DFT results

Q: What does r2SCAN give for Pt3RhCa2Sb4 [#115]?
A: The ε2 at 3 eV excluding the intraband (Drude) term is 9.3 and the ε2 at 5 eV excluding the intraband (Drude) term is 8.4.

Q: What does r2SCAN give for Y2ZnSi2 [C2/m]?
A: The ε2 at 0.5 eV excluding the intraband (Drude) term is 51, the ε2 at 0.75 eV excluding the intraband (Drude) term is 32, the ε2 at 1 eV excluding the intraband (Drude) term is 14, the ε2 at 1.25 eV excluding the intraband (Drude) term is 14, the ε2 at 1.5 eV excluding the intraband (Drude) term is 13 and the ε2 at 2 eV excluding the intraband (Drude) term is 16.